Crystal  Space group  Theory  Compression modulus [GPa]
orthorhombic ScNi5P2  Immm  DFT (r2SCAN)  187
monoclinic Al2TeS2  Cc  DFT (r2SCAN)  35
triclinic InV3O8  P1  r2SCAN+U  139
Pb2MnReO6  I4mm  r2SCAN+U  75
trigonal K2In7  P-3m1  DFT (r2SCAN)  29
monoclinic Mn3Pt7  C2/m  DFT (r2SCAN)  211
tetragonal ReRh2Pt2  I4/mmm  DFT (r2SCAN)  292
triclinic Ni(N2H5)2(SO4)2  P-1  r2SCAN+rVV10  53